Q: What does r2SCAN+rVV10 give for the reaction [C3H7O]* + Hf(NMe2)4 → NMe2* + [C3H7O]Hf(NMe2)3 (Hf(NMe2)4 = tetrakis(dimethylamido)hafnium) at a full inhibitor layer of isopropanol (bound by iPrOH → C3H7O* + ½ H2; 3.8 per nm²), less one molecule per cell, on clean (0001) facet of Ru (surface cell area 1.57 nm²) (remark: not checked against measurements; from a constrained structure, not a true saddle; the top may be a constrained point on the way into the layer)?
A: The transition-state energy (relative to the separated reactants) is -0.39 eV.

Task: estimate the optB88-vdW//r2SCAN+rVV10 result for the reaction HfCpCl3 → C5H4Cl3Hf* + H* (by C-H scission; HfCpCl3 = trichloro(cyclopentadienyl)hafnium) on clean (110) facet of Mo (surface cell area 1.12 nm²) (remark: r2SCAN+rVV10 missed its lab check on barriers; a lower path may exist; other bonds change too).
Answer: transition-state energy (relative to the separated reactants) -2.32 eV

Q: What does HSE06-D3(BJ)//r2SCAN+rVV10 give for the reaction [C11H19O2]* + Ru(EtCp)2 → EtCp* + [C11H19O2]Ru(EtCp) (Ru(EtCp)2 = bis(ethylcyclopentadienyl)ruthenium) at a full inhibitor layer of 2,2,6,6-tetramethyl-3,5-heptanedione (enol) (bound by Hthd + OH* → C11H19O2* + H2O; 1.4 per nm²) on amorphous SiO2 surface bearing 4.1 OH groups per nm² (surface cell area 1.45 nm²) (remark: not checked against measurements; a structure isn't fully relaxed; from a constrained structure, not a true saddle; one patch of a glass that a learned potential made; the reference layer relaxed to a lower form; the slab has a lower form)?
A: The transition-state energy (relative to the separated reactants) is 7.79 eV and the activation barrier (from the adsorbed state) is 8.69 eV.

Q: What does HSE06-D3(BJ)//r2SCAN+rVV10 give for the reaction O-H* + Mo(NMe2)4 → O-Mo(NMe2)3* + HNMe2 (Mo(NMe2)4 = tetrakis(dimethylamido)molybdenum) at a full inhibitor layer of aniline (bound by aniline + OH* → C6H6N* + H2O; 4.5 per nm²) on amorphous Al2O3 surface bearing 7.2 OH groups per nm² (surface cell area 1.11 nm²) (remark: not checked against measurements; from a constrained structure, not a true saddle; its electronic state is in doubt; one patch of a glass that a learned potential made; other bonds change too; the slab has a lower form)?
A: The transition-state energy (relative to the separated reactants) is 10.70 eV, the activation barrier (from the adsorbed state) is 11.41 eV and the shift of the transition-state energy by the inhibitor (inhibited less uninhibited surface, each at its best site) is 11.72 eV.

Task: estimate the rev-vdW-DF2 on r2SCAN+rVV10 geometries result for the reaction P=O + NH3 → P(NH2)-OH of one molecule with one P=O bond in borophosphosilicate glass with three B and two P to 14 Si (modelled as Si28B6P4O75) (at one 1.45 Å bond picked for a low transition state, with the attacked P bonded to O at 1.45, O at 1.56, O at 1.57 and O at 1.58 Å, and the double bond's O to P at 1.45 Å, the 2nd of 2 such) (remark: barely checked against measurements; the glass is a bond-switching model; probably about 0.2 eV too low, to judge by coupled cluster on molecules).
Answer: transition-state energy (relative to the free gas and the empty glass) 0.84 eV and activation barrier (from the molecule's lowest state beside the bond) 1.17 eV

Q: What does rev-vdW-DF2//r2SCAN+rVV10 give for the reaction [C6H6N]* + MoCl5 → Cl* + [C6H6N]MoCl4 at a full inhibitor layer of aniline (bound by aniline → C6H6N* + ½ H2; 4.5 per nm²) on bare TiN(100) (1.78 nm² cell) (remark: not checked against measurements; other bonds change too; the top may be a constrained point on the way into the layer)?
A: The transition-state energy (relative to the separated reactants) is 1.07 eV.

Task: estimate the ωB97M-V//r2SCAN+rVV10 result for the reaction [C4H9S]* + MoO2Cl2 → Cl* + [C4H9S]MoO2Cl at a full inhibitor layer of butanethiol (bound by BuSH + OH* → C4H9S* + H2O; 4.1 per nm²), less one molecule per cell, on amorphous WO3 with 4.1 OH/nm² (model of the native oxide on W) (surface cell area 1.46 nm²) (remark: not checked against measurements; from a constrained structure, not a true saddle; one patch of a glass that a learned potential made).
Answer: transition-state energy (relative to the separated reactants) -0.01 eV and activation barrier (from the adsorbed state) 0.88 eV

Task: estimate the ωB97M-V//r2SCAN+rVV10 result for the reaction O-H* + HfCp2Cl2 → O-Hf(C5H5)Cl2* + CpH (HfCp2Cl2 = dichlorobis(cyclopentadienyl)hafnium) at a full inhibitor layer of butanethiol (bound by BuSH + OH* → C4H9S* + H2O; 3.3 per nm²), less one molecule per cell, on amorphous HfO2 surface bearing 6.7 OH groups per nm² (surface cell area 1.19 nm²) (remark: not checked against measurements; from a constrained structure, not a true saddle; one patch of a glass that a learned potential made).
Answer: transition-state energy (relative to the separated reactants) 0.28 eV, activation barrier (from the adsorbed state) 1.23 eV and shift of the transition-state energy by the inhibitor (inhibited less uninhibited surface, each at its best site) 0.94 eV

Q: What does rev-vdW-DF2//r2SCAN+rVV10 give for the reaction N-H* + MoO2Cl2 → N-MoO2Cl* + HCl at a full inhibitor layer of CF3C2H4SH (bound by CF3C2H4SH + NH2* → C3H4SF3* + NH3; 3.4 per nm²) on amorphous Si3N4 with 4.3×10¹⁴ cm⁻² NH2 and 4.3×10¹⁴ cm⁻² NH (surface cell area 1.16 nm²) (remark: not checked against measurements; an unconfirmed saddle; its edge-sharing tetrahedra may be unusually reactive; one patch of a glass that a learned potential made; the slab has a lower form)?
A: The transition-state energy (relative to the separated reactants) is 1.05 eV and the activation barrier (from the adsorbed state) is 1.46 eV.

Q: What does rev-vdW-DF2//r2SCAN+rVV10 give for the reaction [C2H5O]* + Ru(tmm)(CO)3 → [C2H5O]Ru(tmm)(CO)2* + CO (Ru(tmm)(CO)3 = tricarbonyl(trimethylenemethane)ruthenium) at a full inhibitor layer of ethanol (bound by EtOH + OH* → C2H5O* + H2O; 4.7 per nm²) on amorphous Ta2O5 with 4.7 OH per nm² (1.27 nm² cell) (remark: not checked against measurements; from a constrained structure, not a true saddle; one patch of a glass that a learned potential made; the slab has a lower form; the true top may be higher)?
A: The transition-state energy (relative to the separated reactants) is 1.79 eV and the activation barrier (from the adsorbed state) is 2.20 eV.

Task: estimate the optB88-vdW//r2SCAN+rVV10 result for the reaction WCl5 → WCl4* + Cl* at a full inhibitor layer of butanethiol (bound by BuSH → C4H9* + S* + ½ H2; 2.7 per nm²) on bare W(110) (1.48 nm² cell) (remark: not checked against measurements; the inhibitors move aside, over an unknown barrier; the top may be a constrained point on the way into the layer).
Answer: transition-state energy (relative to the separated reactants) -1.20 eV

Q: What does r2SCAN+rVV10 give for the reaction Si-O + H2 → Si-H + H-O of one molecule with one Si-O bond in amorphous organosilicate dielectric (SiCOH) with a CH2 bridge fraction of 0.25 (model composition Si32C16O48H32) (lowest located in a site search for this bond type) (remark: barely checked against measurements; the glass is a bond-switching model; probably about 0.2 eV too low, to judge by coupled cluster on molecules)?
A: The transition-state energy (relative to the free gas and the empty glass) is 2.17 eV.

Task: estimate the optB88-vdW//r2SCAN+rVV10 result for the reaction Ru(tmm)(CO)3 → Ru(tmm)(CO)2* + CO* (Ru(tmm)(CO)3 = tricarbonyl(trimethylenemethane)ruthenium) at a full inhibitor layer of 1-hexyne (bound by BuCCH → C6H9* + ½ H2; 6.1 per nm²) on clean (111) facet of Cu (surface cell area 1.48 nm²) (remark: not checked against measurements; a surface atom is drawn up, over an unknown barrier; from a constrained structure, not a true saddle; its electronic state is in doubt).
Answer: transition-state energy (relative to the separated reactants) 2.92 eV, activation barrier (from the adsorbed state) 3.30 eV and shift of the transition-state energy by the inhibitor (inhibited less uninhibited surface, each at its best site) 2.96 eV

Task: estimate the optB88-vdW//r2SCAN+rVV10 result for the reaction O-H* + MoF6 → O-MoF5* + HF on amorphous Si2N2O substrate exposing 1.7 NH2, 3.4 OH and 3.4 NH sites per square nanometer (surface cell area 1.18 nm²) (remark: r2SCAN+rVV10 missed its lab check on barriers; its edge-sharing tetrahedra may be unusually reactive; one patch of a glass that a learned potential made; the slab has a lower form).
Answer: transition-state energy (relative to the separated reactants) -0.41 eV

Task: estimate the optB88-vdW//r2SCAN+rVV10 result for the reaction Hf(MeCp)2Me(OMe) → Hf(MeCp)2(OMe)* + Me* (Hf(MeCp)2Me(OMe) = methoxo(methyl)bis(methylcyclopentadienyl)hafnium) on hydroxylated m-ZrO2(-111) with 4.5 bridging OH/nm² (surface cell area 1.33 nm²) (remark: r2SCAN+rVV10 missed its lab check on barriers).
Answer: transition-state energy (relative to the separated reactants) -0.57 eV

Q: What does rev-vdW-DF2 on r2SCAN+rVV10 geometries give for the reaction Si-O + HF → Si-F + H-O of one molecule with one Si-O bond in organosilicate glass (SiCOH) with two methyl groups to three Si (modelled as Si27C18O45H54) (at one 1.63 Å bond picked for a low transition state, with the attacked Si bonded to 3 O and 1 C, and the leaving O to 2 Si at an angle of 134° to the bond) (remark: barely checked against measurements; the glass is a bond-switching model; probably about 0.2 eV too low, to judge by coupled cluster on molecules; the highest of 2 saddles)?
A: The transition-state energy (relative to the free gas and the empty glass) is 0.57 eV and the activation barrier (from the molecule's lowest state beside the bond) is 0.92 eV.

Task: estimate the optB88-vdW//r2SCAN+rVV10 result for the reaction [C5H13O2Si]* + Ru(tmm)(CO)3 → [C5H13O2Si]Ru(tmm)(CO)2* + CO (Ru(tmm)(CO)3 = tricarbonyl(trimethylenemethane)ruthenium) at a full inhibitor layer of trimethoxy(propyl)silane (bound by Si(nPr)(OMe)3 + H* → SiC5H13O2* + CH4O; 2.0 per nm²), less one molecule per cell, on amorphous TiO2 surface bearing 4.1 OH groups per nm² (surface cell area 1.46 nm²) (remark: not checked against measurements; one patch of a glass that a learned potential made).
Answer: transition-state energy (relative to the separated reactants) 1.09 eV, activation barrier (from the adsorbed state) 2.12 eV, reaction energy (from the separated reactants to the adsorbed products) 0.63 eV and reaction energy (from the separated reactants to the separated products) 0.83 eV

Q: What does HSE06-D3(BJ)//r2SCAN+rVV10 give for the etch step (*Ge)GeCl3 + Cl(g) → *Ge• + GeCl4(g) (Cl• breaking the last Ge-Ge back bond; once the site has reacted with 2 Cl2) on mono-Cl-terminated Ge(100)-(2×1) (one Cl bonded to each dimer atom) (1.28 nm² supercell) (remark: this method missed its lab check on barriers; includes the strain of a crowded layer; semilocal DFT tends to lower or remove radicals' barriers; without the halogen atom's spin-orbit coupling)?
A: The transition-state energy (relative to the separated reactants) is 0.16 eV.

Task: estimate the PBE0-D3(BJ) on r2SCAN+rVV10 geometries result for the reaction Si-CH3 + CH3OH → Si-OCH3 + CH4 of one molecule with one Si-CH3 bond in hydrogenated amorphous silicon carbonitride (SiCN:H) with 39% H (modelled as Si36N22C28H54) (at one 1.86 Å bond picked as typical, with the attacked Si bonded to 3 N and 1 C, and the leaving C to 3 H and 1 Si at angles of 109°, 112° and 113° to the bond) (remark: barely checked against measurements; the glass is a bond-switching model; probably about 0.2 eV too low, to judge by coupled cluster on molecules).
Answer: transition-state energy (relative to the free gas and the empty glass) 1.86 eV and activation barrier (from the molecule's lowest state beside the bond) 2.43 eV